Calculated properties

- ordered Ga₁.₅Al₀.₅NAs (Pm), on the lattice of Ga3AlN2P2: LDA average DOS within approximately ±0.2 eV of the Fermi level 0.042 states/eV per atom
- YTiZr₆ (P6̄m2), on the lattice of ScTiZr6: PBEsol average DOS within approximately ±0.2 eV of the Fermi level 0.767 states/eV per atom
- VSn2S4Se2 (P-3m1): vdW-DF2 average DOS within approximately ±0.2 eV of the Fermi level 0.424 states/eV per atom, spin polarization P close to the Fermi level 83.85 %, highest spin magnetic moment among all atomic sites 1.481 μ_B
- PtNi₃Si₂ (P6̄m2), at 3 GPa: LDA average DOS within approximately ±0.2 eV of the Fermi level 0.550 states/eV per atom
- Sc₄Ir₃ (R3̄m): AM05 average DOS within approximately ±0.2 eV of the Fermi level 0.590 states/eV per atom
- SnPt2STe4Se (Cm): SG4 average DOS within approximately ±0.2 eV of the Fermi level 0.210 states/eV per atom
- Y4PtGa3 (Imm2): HSE06 average DOS within approximately ±0.2 eV of the Fermi level 0.471 states/eV per atom
- Mo4GaPbC2 (P-6m2), on the lattice of Mo4GaGeC2: r²SCAN average DOS within approximately ±0.2 eV of the Fermi level 0.497 states/eV per atom
- CuGaOTe (P4/nmm), on the lattice of CuAlOTe: r²SCAN average DOS within approximately ±0.2 eV of the Fermi level 0.370 states/eV per atom
- Ta₂CoCu (I4/mmm): PBEsol average DOS within approximately ±0.2 eV of the Fermi level 0.861 states/eV per atom, polycrystalline shear modulus in the Voigt-Reuss-Hill approximation 57.72 GPa, modulus of elasticity (Hill average) 158.8 GPa, second-order elastic constant C11 243.4 GPa, second-order elastic constant C12 221.9 GPa, second-order elastic constant C13 171.8 GPa
- LiFeI₄ (P2/m): rev-vdW-DF2 average DOS within approximately ±0.2 eV of the Fermi level 1.002 states/eV per atom, spin polarization P close to the Fermi level -28.19 %, highest spin magnetic moment among all atomic sites 3.324 μ_B
- Co₄Rh₅Zn (P4/mmm): BEEF-vdW average DOS within approximately ±0.2 eV of the Fermi level 1.399 states/eV per atom, spin polarization P close to the Fermi level -8.22 %, highest spin magnetic moment among all atomic sites 1.752 μ_B
- ZnTiGa₂ (P4/mmm), on the lattice of MgTiGa2: optB88-vdW average DOS within approximately ±0.2 eV of the Fermi level 0.352 states/eV per atom, average v_F 5.937 10⁵ m/s
- La₂Cu₄P₃ (I4̄m2), on the lattice of La2Pd4P3: HSE06 average DOS within approximately ±0.2 eV of the Fermi level 0.341 states/eV per atom
- Tl₄Bi₃Sb (I4/mmm): LDA (VWN) average DOS within approximately ±0.2 eV of the Fermi level 0.467 states/eV per atom
- YO₃ (Cmcm): r²SCAN average DOS within approximately ±0.2 eV of the Fermi level 0.153 states/eV per atom